Calculated properties

- Mg2LaGdSc4Pt4 (C2/m): HSE12s (remark: doubtful: it includes the strain energy of another functional's geometry) energy of mixing from MgLaSc2Pt2 and MgGdSc2Pt2 in the P-3m1 structure 3.134 meV/atom
- YWN3 (R3c), at 10 GPa: r2SCAN meta-GGA lowest optical phonon at the zone centre (negative if imaginary) 113.1 cm⁻¹, mean electronic relative permittivity 11.60, long-wavelength refractive index (mean over directions) 3.406
- CsLiGeF6 (P312), +1.5% biaxial strain in the (0001) plane: r2SCAN meta-GGA lowest optical phonon at the zone centre (negative if imaginary) 48.76 cm⁻¹
- L10 CoFe: DFT (PBEsol) net moment 0.0 μB/atom; vs expt.: CoFe (Pm-3m): saturation moment per atom = 2.4 μB (nearly complete atomic order)
- CsTlCu2Br3Cl (P1, triclinic), under biaxial strain of +2.4% in the (001) plane, other dimensions fixed: r2SCAN meta-GGA lowest optical phonon at the zone centre (negative if imaginary) 19.82 cm⁻¹, mean electronic relative permittivity 3.269, long-wavelength refractive index (mean over directions) 1.808
- PNO2H6 (C2/m, monoclinic): DFT-LDA density of states within about 0.2 eV of the Fermi level 0.486 states/eV per atom
- YOsGe3 (yttrium osmium germanide) (I4mm, tetragonal): optB88-vdW+U density of states within about 0.2 eV of the Fermi level 0.358 states/eV per atom
- Y6BiO12 (yttrium bismuth oxide) (R-3, rhombohedral): HSE06 hybrid DFT lowest optical phonon at the zone centre (negative if imaginary) 71.30 cm⁻¹
- Ga7P2N4Sb (R3m, rhombohedral): MACE-MPA-0 (machine-learned potential) bulk modulus 47 GPa
- trirutile-type nickel tantalate: HSE12 theoretical band gap 4.9 eV
- WNi2 (Immm): DFT (PBEsol) transverse speed of sound in a polycrystal 2.885 km/s, elastic Debye temperature 419.9 K
- Au2GaSb (gold gallium antimonide) (R3m, rhombohedral): r2SCAN meta-GGA resistivity from phonons at 300 K (in the basal plane) 16.36 μΩ cm, resistivity from phonons at 300 K (along c) 19.65 μΩ cm, electron-phonon coupling constant λ 0.734, electrons' mean free path at 300 K 6.790 nm
- GaAlNP (R3m): DFT (PBEsol) density of states within about 0.2 eV of the Fermi level 0.078 states/eV per atom, shear modulus (Hill average) 55.13 GPa, Young's modulus (Hill average) 142.5 GPa, elastic constant C11 187.5 GPa, elastic constant C12 75.37 GPa, elastic constant C13 63.12 GPa
- MgFeNi2C (magnesium iron nickel carbide) (P4/mmm, tetragonal), ε_[100] = -0.5%, uniaxial: MACE-MPA-0 (machine-learned potential) volume 11 Å³/atom
- Ba-La-Pt compound BaLaPt4 (F-43m, cubic): MACE-MPA-0 (machine-learned potential) bulk modulus 114 GPa
- Cu2InAlS4 (I-42m): PET-OMat-S (machine-learned potential) (remark: without LO-TO splitting) top optical phonon 434 cm-1
- Zr-Pd-Zn compound Zr3PdZn2 (P4/mmm, tetragonal): DFT (PBEsol) volume 18 Å³/atom
- In3Al2P3As2 (Imm2, orthorhombic): HSE06 hybrid DFT longest distance from P to its first shell of neighbours 2.552 Å
- monoclinic Cu2SiS3 (Cc), +3.6% uniaxial strain along [001]: r2SCAN meta-GGA energy relative to the unstrained cell 7.387 meV/atom, uniaxial stress, positive in tension 3.789 GPa
- Mg-Au-Cu compound Mg4AuCu (I422, tetragonal): PET-MAD-S 1.6 (machine-learned potential) bulk modulus 59 GPa
- BaIrRhP2 (barium iridium rhodium phosphide) (I-4m2, tetragonal): r2SCAN meta-GGA density 8.257 g/cm³, mean distance to the nearest neighbour 2.558 Å, lattice constant a 3.941 Å, lattice constant c 12.80 Å, mean distance from the P site to its 4 nearest neighbours 2.351 Å
- Rb2YScS4 (rubidium yttrium scandium sulfide) (P-3m1, trigonal): SCAN+rVV10 mean electron mass 0.74 m_e
- HfSn2S4Se2 (Cm, monoclinic), under biaxial strain of +2.4% in the (001) plane, other dimensions fixed: rVV10 energy relative to the unstrained cell 11.11 meV/atom, mean in-plane stress, positive in tension 2.821 GPa
- V2CdCl6 (C2/m): r2SCAN+D3(BJ) (remark: not the ground state; without LO-TO splitting) top optical phonon 288 cm-1